Pb2TeS (P4/mmm), +3.6% shear strain between [110] and [001]
functional: DFT-PBE
remark: without LO-TO splitting
highest phonon wavenumber at q = 0 (without LO–TO splitting): 87 cm^-1

α-Li3N, +1% biaxial strain in the (0001) plane
functional: DFT-PBE
remark: without LO-TO splitting
highest phonon wavenumber at q = 0 (without LO–TO splitting): 671 cm^-1

K2TaNbSe6 (P4/mmm)
functional: SevenNet-l3i5 (machine-learned potential)
remark: without LO-TO splitting
highest phonon wavenumber at q = 0 (without LO–TO splitting): 213 cm^-1

tetragonal Ge3SSe2 (I4/mmm)
functional: DFT-PBE
remark: without LO-TO splitting
highest phonon wavenumber at q = 0 (without LO–TO splitting): 168 cm^-1

tetragonal TiMoAl2 (P4/mmm)
functional: PET-OMat-S (machine-learned potential)
remark: without LO-TO splitting
highest phonon wavenumber at q = 0 (without LO–TO splitting): 303 cm^-1

orthorhombic PtPdCl8 (Imm2)
functional: PET-MAD-S 1.6 (machine-learned potential)
remark: without LO-TO splitting
highest phonon wavenumber at q = 0 (without LO–TO splitting): 366 cm^-1

FeAl (Pm-3m)
functional: MACE-MPA-0 (machine-learned potential)
remark: without LO-TO splitting
highest phonon wavenumber at q = 0 (without LO–TO splitting): 294 cm^-1

trigonal InAl2Sb3 (P3m1), +0.5% uniaxial strain along [0001]
functional: SevenNet-l3i5 (machine-learned potential)
remark: without LO-TO splitting
highest phonon wavenumber at q = 0 (without LO–TO splitting): 267 cm^-1